compound & space group & case & functional & remark & result \\
\hline
monoclinic AlGaNSb & P2/m & - & hybrid DFT (HSE06) & - & calculated energy gap 0.00 eV \\
triclinic S$_{8}$V$_{9}$ & P1 & - & DFT (r2SCAN) & - & cell volume per atom 14.9 Å3/atom \\
monoclinic FeNb$_{2}$S$_{6}$ & Cm & Cm order with 67% unlike pairs & HSE06+D3(BJ) & - & calculated energy gap 1.78 eV \\
tetragonal Au$_{3}$InNi & I4mm & +2% biaxial strain in the (100) plane & AM05 & - & DOS within ~0.2 eV of E$_{F}$ 0.566 states/eV per atom \\
SnTaO3 & C2 & - & vdW-DF3-opt2 & - & calculated energy gap 0.00 eV \\
Hg$_{6}$S$_{3}$Se$_{2}$Te & - & two-dimensional (2D) nanosheet, +2.4% biaxial strain in its plane & DFT (r2SCAN) & - & conduction-band effective mass 0.23 m0 \\
tetragonal Bi$_{2}$OS$_{2}$ & P4/nmm & -2.25% biaxial strain in the (001) plane & PET-MAD-S 1.6+D3(BJ) (machine-learned potential) & - & cell volume per atom 21.1 Å3/atom \\
monoclinic C$_{2}$H$_{9}$N$_{4}$O$_{4}$P & Cc & - & rVV10 & doubtful: the cell isn't fully relaxed & harmonic mean of the directional hole effective masses 5.190 m0 \\